PBEsol ΔSCF on r2SCAN+rVV10 geometries run on MgO(100) (clean surface), surface Mg atom (bonded to 5 O, and to Cl of the adsorbate; 0.1 Å above the adsorbate-free surface's top heavy atom; one of 4 alike) beside intact adsorbed ZrCl4, coverage 0.71 per nm² (remark: its lab check passed, but had no case like this; a bond of the surface opens) finished: core-level Mg 2p3/2 binding-energy shift (relative to the substrate's own line) = 0.87 eV
HSE06 ΔSCF on r2SCAN+rVV10 geometries run on dehydrated a-SiO2 surface carrying free OH groups (1.4 per nm²) alongside strained, exposed Si atoms, Mg atom (in C5H5Mg; bonded to 5 C, and to O of the surface) of reacted MgCp2 (split into C5H5Mg (on O) and C5H5 (on Si)), coverage 0.69 per nm² (remark: not checked against measurements; one small patch, and a learned potential made the glass; the surface is metastable, as it has a lower form; other products may be lower) finished: core-level Mg 2p3/2 binding-energy shift (relative to Mg bonded to 10 C in gaseous MgCp2) = 0.52 eV
HSE06 ΔSCF on r2SCAN+rVV10 geometries run on clean amorphous InGaZnO4, Mg atom (bonded to 2 C, and to 2 O of the surface) of intact adsorbed MgCp2, coverage 0.86 per nm² (remark: not checked against measurements; one small patch, and a learned potential made the glass; partly dissociated, with a bond stretched by over 18%; at best metastable, as a reacted form is lower) finished: core-level Mg 2p3/2 binding-energy shift (relative to Mg bonded to 10 C in gaseous MgCp2) = -0.36 eV
HSE06 ΔSCF on r2SCAN+rVV10 geometries run on β-Si3N4 (0001) with surface densities of 6.0 nm⁻² for NH2 and 6.0 nm⁻² for NH, Mg atom (in C5H5Mg; bonded to 2 C, and to 3 N of the surface) of the adsorbed product of the step N-H* + MgCp2 → N-Mg(C5H5)* + CpH, coverage 0.67 per nm² (remark: not checked against measurements; the product may have lower forms) finished: core-level Mg 2p3/2 binding-energy shift (relative to Mg bonded to 10 C in gaseous MgCp2) = -2.56 eV
PBEsol ΔSCF on r2SCAN+rVV10 geometries run on AlN(10-10) (clean surface), Mg atom (bonded to 4 C, and to 2 N and Al of the surface) of intact adsorbed MgCp2, coverage 1.08 per nm² (remark: not checked against measurements; partly dissociated, with a bond stretched by over 18%) finished: core-level Mg 2p3/2 binding-energy shift (relative to Mg bonded to 10 C in gaseous MgCp2) = -0.87 eV